compound  space group  case  method  remark  ⁶⁹Ga isotropic hyperfine coupling [MHz]  dipolar hyperfine coupling T(⁶⁹Ga) (A∥ = A_iso + 2T) [MHz]
wurtzite gallium nitride  P63mc, hexagonal  Zn at the Ga position, charge 0, spin 1/2, about Cs symmetry, nucleus: Ga with 4 N at 1.93 to 1.96 Å, 5.0 Å from the atom with the most spin, mean of 2 alike  hybrid DFT (HSE06)  the isotropic part lacks core polarization  -23.4  3.15